{"formula": "RuAl(110) (clean surface)", "case": "surface Al atom (bonded to 6 Ru and 4 Al, and to Cl and Si of the adsorbate; level with the adsorbate-free surface's top heavy atom) beside reacted SiCl2 (split into ClSi (on Al and Ru) and Cl (on Al and Ru)), coverage 1.00 × 10¹⁴ cm⁻²", "xc": "PBEsol ΔSCF on r2SCAN+rVV10 geometries", "remark": "its lab check passed, but had no case like this; other products may be lower", "Al 2p3/2 core-level shift with respect to the substrate line [eV]": 0.95}
{"formula": "am-Al₂O₃ with a surface OH concentration of 7.2 per nm²", "case": "surface Al atom (bonded to 4 O; 3.4 Å below the adsorbate-free surface's top heavy atom) beside intact adsorbed MoF6, coverage 0.90 × 10¹⁴ cm⁻²", "xc": "HSE06 ΔSCF on r2SCAN+rVV10 geometries", "remark": "its lab check passed, but had no case like this; one small patch, and a learned potential made the glass; the surface is metastable, as it has a lower form; includes a rearrangement of the slab; at best metastable, as a reacted form is lower; a bond of the surface opens", "Al 2p3/2 core-level shift with respect to the substrate line [eV]": 0.79}
{"formula": "hydroxylated α-cristobalite SiO₂(101) (single silanols, 4.9 OH/nm²)", "case": "Al atom (bonded to 3 C, and to O of the surface) of intact adsorbed Al(iBu)3, coverage 0.61 × 10¹⁴ cm⁻²", "xc": "PBEsol ΔSCF on r2SCAN+rVV10 geometries", "remark": "not checked against measurements", "core-level Al 2p3/2 binding-energy shift (relative to Al bonded to 3 C in gaseous Al(iBu)3) [eV]": -1.08}
{"formula": "β-Si3N4(0001) with 6.0 F and 6.0 NH per nm²", "case": "Al atom (in C2H6Al; bonded to 2 C, and to F of the surface) of reacted AlMe3 (split into C2H6AlF (with F from the slab, with no bond to the surface) and CH3 (on Si)), coverage 0.67 × 10¹⁴ cm⁻²", "xc": "r2SCAN ΔSCF on r2SCAN+rVV10 geometries", "remark": "not checked against measurements; other products may be lower", "aluminum 2p3/2 core-electron binding energy shift (ΔCEBE) from Al bonded to 3 C in an isolated Al(CH₃)₃ molecule [eV]": 0.42, "initial-state part of the Al 2p3/2 shift (relative to Al bonded to 3 C in gaseous AlMe3) [eV]": 1.19, "final-state (screening) part of the Al 2p3/2 shift (relative to Al bonded to 3 C in gaseous AlMe3) [eV]": -0.77}
{"formula": "NiAl(110) (clean surface)", "case": "Al atom (bonded to 3 C, and to 2 Ni and Al of the surface) of intact adsorbed AlEt3, coverage 1.08 × 10¹⁴ cm⁻²", "xc": "r2SCAN ΔSCF on r2SCAN+rVV10 geometries", "remark": "its lab check passed, but had no case like this", "Al 2p3/2 core-level shift with respect to the substrate line [eV]": -0.14, "Al 2p3/2 XPS shift due to initial-state effects, measured from the substrate's own peak [eV]": -0.66, "final-state (screening) contribution to the Al 2p3/2 binding energy shift from the substrate line [eV]": 0.52}
{"formula": "Ru(0001) with one hcp-bound O atom per four top-layer Ru atoms (2×2 periodicity)", "case": "Al atom (in C3H9AlN; bonded to N, and to O and 2 Ru of the surface) of reacted AlH3(NMe3) (split into C3H11AlN (on O and Ru) and H (on Ru)), coverage 0.99 × 10¹⁴ cm⁻²", "xc": "RPBE ΔSCF on r2SCAN+rVV10 geometries", "remark": "not checked against measurements; other products may be lower", "core-level Al 2p3/2 binding-energy shift (relative to Al bonded to 3 H and N in gaseous AlH3(NMe3), after adding the adsorbate-free surface's work function) [eV]": -0.44}
{"formula": "AlN(0001), with three F for every four top Al atoms", "case": "surface Al atom (bonded to F and 3 N; 1.7 Å below the adsorbate-free surface's top heavy atom; one of 4 alike) beside reacted SiCl4 (split into Cl3Si (on F) and Cl (on Al)), coverage 1.00 per nm²", "xc": "PBEsol ΔSCF on r2SCAN+rVV10 geometries", "remark": "its lab check passed, but had no case like this; the slab has an unscreened polarization field; the slab's own field lowers the top's lines by roughly 0.55 eV against the substrate's; other products may be lower", "Al 2p3/2 core-level shift with respect to the substrate line [eV]": -0.34}